First-principles data

Q: What does LDA give for monoclinic MnAu3Ga (space group #11) (spin polarisation off)?
A: The mean density of states in a window of roughly ±0.2 eV centred on E_F is 1.555 states/eV per atom.

Task: estimate the optB88-vdW result for orthorhombic Cu3NiSe2S2 (space group #35).
Answer: mean density of states in a window of roughly ±0.2 eV centred on E_F 0.787 states/eV per atom

Q: What does AM05 give for cubic RhGe2 (space group #225)?
A: The mean density of states in a window of roughly ±0.2 eV centred on E_F is 0.402 states/eV per atom, the mean magnitude of the group velocity on the Fermi surface is 7.491 10⁵ m/s, the Voigt–Reuss–Hill shear modulus is 20.59 GPa, the E_Hill is 58.91 GPa, the elastic stiffness constant C11 is 165.2 GPa and the elastic stiffness constant C12 is 130.6 GPa.

Q: What does LDA give for orthorhombic Sn4CSi3 (space group #38)?
A: The mean density of states in a window of roughly ±0.2 eV centred on E_F is 0.102 states/eV per atom.

Task: estimate the PBEsol+D3(BJ) result for Rb2AgF5 (space group P4/mmm) (-1.5% uniaxial strain along [100]).
Answer: mean density of states in a window of roughly ±0.2 eV centred on E_F 0.626 states/eV per atom

Task: estimate the BEEF-vdW result for hexagonal TaPbSe2 (space group #194).
Answer: mean density of states in a window of roughly ±0.2 eV centred on E_F 0.470 states/eV per atom

Q: What does HSE06 give for Mo2GaC MAX phase?
A: The mean density of states in a window of roughly ±0.2 eV centred on E_F is 0.433 states/eV per atom.

Task: estimate the PBEsol result for cubic VSi2 (space group #225).
Answer: mean density of states in a window of roughly ±0.2 eV centred on E_F 1.162 states/eV per atom, mean magnitude of the group velocity on the Fermi surface 3.262 10⁵ m/s, spin polarization near the Fermi level 14.22 %, maximum spin magnetic moment on a single atom 1.144 μ_B and energy per atom referenced to the P6422 structure 781.8 meV/atom

Experiment gives unstrained NpS (NaCl type, Fm-3m) an ordered moment of 0.9 μB (for Np).
Q: What does PBEsol give for NpS (space group Fm-3m) (+1.6% biaxial strain in the (001) plane)?
A: The mean density of states in a window of roughly ±0.2 eV centred on E_F is 3.087 states/eV per atom, the mean magnitude of the group velocity on the Fermi surface is 1.128 10⁵ m/s, the spin polarization near the Fermi level is 78.90 %, the maximum spin magnetic moment on a single atom is 3.639 μ_B and the direction-averaged in-plane stress σ_ip (positive for tension) is 4.602 GPa.

Q: What does PBEsol give for LiMnN (space group Pmn21)?
A: The mean density of states in a window of roughly ±0.2 eV centred on E_F is 0.312 states/eV per atom, the spin polarization near the Fermi level is -27.88 % and the maximum spin magnetic moment on a single atom is 0.933 μ_B.

Task: estimate the HSE06 result for hexagonal Ba2PtNiSb2 (space group #187).
Answer: mean density of states in a window of roughly ±0.2 eV centred on E_F 0.572 states/eV per atom, spin polarization near the Fermi level -29.87 % and maximum spin magnetic moment on a single atom 0.179 μ_B

Task: estimate the HSE06 result for tetragonal Pt5GeP (space group #123) (keeping the Pt5SnP lattice).
Answer: mean density of states in a window of roughly ±0.2 eV centred on E_F 0.322 states/eV per atom

Task: estimate the r2SCAN result for tetragonal BaLa2O2 (space group #139) (+3% biaxial strain parallel to (110)) (remark: doubtful: the average over energy may be far from the value at the Fermi level itself, and can even change the other way).
Answer: mean density of states in a window of roughly ±0.2 eV centred on E_F 0.872 states/eV per atom

Q: What does HSE06 give for MgZr4N5 (space group Immm) (+1.5% biaxial strain in the (001) plane)?
A: The mean density of states in a window of roughly ±0.2 eV centred on E_F is 0.211 states/eV per atom, the strain-induced change in total energy is 8.718 meV/atom and the direction-averaged in-plane stress σ_ip (positive for tension) is 7.814 GPa.

Task: estimate the TM result for alpha-As (at 0.5 gigapascals).
Answer: mean density of states in a window of roughly ±0.2 eV centred on E_F 0.087 states/eV per atom

Task: estimate the LDA result for cubic UCo4Ga (space group #216).
Answer: mean density of states in a window of roughly ±0.2 eV centred on E_F 1.158 states/eV per atom